formula  symmetry  case  theory  remark  WF [eV]
CuNiFeCr  P4mm, no. 99  (110)-oriented surface, d_slab = 5.2 Å  DFT-PBEsol  doubtful  4.59
L10 CuAu  P4/mmm, no. 123  (110)-oriented surface, d_slab = 4.0 Å  WC  -  5.15